First-principles data

With PBEsol, we obtain for CuCdSr4P2As2 (space group #6) (remark: without LO-TO splitting) a highest-frequency Γ mode without LO–TO splitting of 346 cm⁻¹. With r²SCAN, we obtain for TiSe (space group #194) (-1% uniaxial deformation along [0001]) (remark: without LO-TO splitting) a highest-frequency Γ mode without LO–TO splitting of 270 cm⁻¹. With PBEsol, we obtain for CaHe2TiF6 (space group #225) (remark: without LO-TO splitting) a highest-frequency Γ mode without LO–TO splitting of 637 cm⁻¹. With r²SCAN, we obtain for GaIn2AsSb2 (space group #156) (biaxially strained by -0.75% in the (0001) plane) (remark: without LO-TO splitting) a highest-frequency Γ mode without LO–TO splitting of 222 cm⁻¹. Calculations on Au3Zr2Cd (space group #123) with PET-OMAD-S (machine-learned potential) (remark: without LO-TO splitting) yield a highest-frequency Γ mode without LO–TO splitting of 167 cm⁻¹. Calculations on delafossite CuScO2 (space group #166) with HSE06 (remark: without LO-TO splitting) yield a highest-frequency Γ mode without LO–TO splitting of 701 cm⁻¹. With SG4, we obtain for Mg3CdTe4 (space group #25) (remark: without LO-TO splitting) a highest-frequency Γ mode without LO–TO splitting of 273 cm⁻¹. Calculations on Co4MnSc (space group #216) (with the lattice vectors of YMnCo4) with r²SCAN (remark: without LO-TO splitting) yield a highest-frequency Γ mode without LO–TO splitting of 309 cm⁻¹. Calculations on PbSnIn2 (space group #119) (-1% uniaxial deformation along [010]) with r²SCAN (remark: without LO-TO splitting) yield a highest-frequency Γ mode without LO–TO splitting of 97 cm⁻¹. With r²SCAN, we obtain for NiV5 (space group #65) (remark: without LO-TO splitting) a highest-frequency Γ mode without LO–TO splitting of 306 cm⁻¹. With HSE06, we obtain for Sn3Rh3Zr3Li2Na (space group #44) (under 6 GPa) (remark: without LO-TO splitting) a highest-frequency Γ mode without LO–TO splitting of 421 cm⁻¹. Calculations on Sn2Hg2Sr (space group #139) with rev-vdW-DF2 (remark: without LO-TO splitting) yield a highest-frequency Γ mode without LO–TO splitting of 133 cm⁻¹.